crystal; space group; functional; DOS(EF) [per eV per atom]
Ba2PdZn6; No. 164; DFT-r2SCAN; 0.54
Pd4Au4In; I4/mmm; DFT-r2SCAN; 0.36
BaY5Ag6; No. 65; DFT-r2SCAN; 0.64
Zr6C4Sb; No. 63; DFT-r2SCAN; 0.19
Y3Ni2Ga4; C2/m; DFT-r2SCAN; 0.44
Nb2IrSi2; No. 127; DFT-r2SCAN; 0.89
Mg2PdAg; No. 123; DFT-r2SCAN; 0.32
Hf6PtZn5; No. 71; DFT-r2SCAN; 0.67
AgMnOTe; No. 129; DFT-r2SCAN; 0.22
BaLaPt; No. 164; r2SCAN+rVV10; 0.88
SrRhGe; P213; DFT-r2SCAN; 0.80
Zr8C3ON4; No. 166; DFT-r2SCAN; 0.27
Rh4AuGa3; No. 123; DFT-r2SCAN; 0.42
Hf2Pd3Pt; No. 99; DFT-r2SCAN; 0.57
YAg3; No. 223; DFT-r2SCAN; 0.052
ScPd12Sn3; P4/mmm; DFT-r2SCAN; 0.18